Computed values

Q: What does harmonic transition-state theory on optB88-vdW//rev-vdW-DF2 give for the reaction Ti(NH2)Br3* → Ti(NH)Br3* + H* on N/Ti-terminated TiN(100) (remark: the same calculation in rev-vdW-DF2 missed its lab check on barriers)?
A: The base-10 logarithm of the forward reaction rate constant in s⁻¹ at 200 °C is -0.5, the base-10 logarithm of the forward reaction rate constant in s⁻¹ at 300 °C is 1.9, the base-10 logarithm of the forward reaction rate constant in s⁻¹ at 400 °C is 3.5 and the log10 of the reverse rate coefficient in s⁻¹ per surface site at 300 °C, for unit coverages of the reacting species is 6.4.

Q: What does r2SCAN+rVV10 give for one CO molecule in amorphous hydrogenated silicon carbonitride (a-SiCN:H) containing 39 at.% hydrogen (Si36N22C28H54 model) (site of lowest insertion energy in one supercell, nearest atom of the unperturbed glass 2.79 Å from its center, tightest contact C–H 2.69 Å, thermal motion neglected) (remark: the glass is a bond-switching model; for the intact gas, which may also react with the glass)?
A: The highest harmonic vibrational wavenumber of the guest in the rigid glass is 2180 cm^-1, the ω_harm of the guest (2nd highest mode, fixed host) is 90 cm^-1, the 3rd highest harmonic frequency of the guest (host atoms fixed) is 70 cm^-1, the 4th highest harmonic normal-mode frequency of the gas species with the glass network fixed is 50 cm^-1 and the 5th highest harmonic normal-mode frequency of the gas species with the glass network fixed is 40 cm^-1.

Q: What does r²SCAN give for SnO2 (P42/mnm) with Hf on 6.25% of the Sn sites (1.7×10²¹ cm⁻³) (periodic array of neutral dopants, at the undoped r2SCAN lattice, no spin-orbit coupling) (remark: the same calculation in HSE06 missed its lab check)?
A: The calculated energy gap change due to doping, between the band edges of host character is 0.238 eV.

Q: What does HSE06 give for a complex of substitutional B and an interstitial Co atom (B(Si)–Co(i)) in Si (charge 0, spin 1, about C3v symmetry, nucleus: Si with 1 B at 2.09 Å and 3 Si at 2.39 Å, 4.26 Å from the atom with the most spin) (remark: the isotropic part lacks core polarization)?
A: The ²⁹Si isotropic hyperfine coupling constant is 4.23 MHz and the ²⁹Si anisotropic hyperfine parameter b (with A∥ = a + 2b) is -0.19 MHz.